{"compound": "NdPd₂Si", "space_group": "Pnma", "method": "DFT (r2SCAN)", "bulk modulus [GPa]": 125}